Ti6RhP2 [P-62m] by DFT (r2SCAN) → 450 nm reflectance 49 %, 550 nm reflectance 56 %, 633 nm reflectance 61 %, 650 nm reflectance 61 %